At the HSE06 on r2SCAN geometries level, a primary knock-on oxygen atom in magnesium oxide (MgO) (Fm-3m) (E<sub>recoil</sub> = 27.1 eV, single run, T = 0 K, N = 184 atoms, CN = 6 (Mg), PKA direction [-0.73 -0.14 -1], 37° off the PKA→Mg bond vector, impact parameter b = 0.6 Å to O 2.9 Å ahead) (remark: not checked against measurements) shows a stored energy of the relaxed damage of 9.67 eV.
At the r2SCAN level, a primary knock-on oxygen atom in alumina (Al<sub>2</sub>O<sub>3</sub>) (structure: corundum, PKA coordination: 4 Al, cell: 190 atoms, temperature: 0 K, recoil angle to [-1010]: ~3°, angle from head-on to a bonded neighbor: 48°, impact parameter: 0.1 Å (O atom 2.5 Å ahead), recoil energy: 22.6 eV, one trajectory) (remark: not checked against measurements) shows a stored energy of the relaxed damage of 11.20 eV.